compound & symmetry & system & functional & remark & isotropic ⁷³Ge hyperfine coupling a [MHz] & axial ⁷³Ge hyperfine coupling b (A∥ = a + 2b) [MHz] \\
\hline
germanium-I & - & complex of a N substitutional and a C substitutional, at the measured lattice, charge 0, spin 1/2, about C3v symmetry, nucleus: Ge with 4 Ge at 2.45 Å, 7.51 Å from the atom with the most spin, mean of 3 alike & DD-PBE0 on HSE06 geometries & the isotropic part lacks core polarization & -1.09 & -0.48 \\
α-quartz germanium dioxide & P3_121 & complex of Ge-site Y and Ge-site Y, charge -1, spin 1/2, about C1 symmetry, nucleus: Ge with 4 O at 1.73 to 1.77 Å, 2.81 Å from the atom with the most spin & DD-PBE0 on HSE06 geometries & this charge is never the stable one; the isotropic part lacks core polarization & 2.65 & 0.12 \\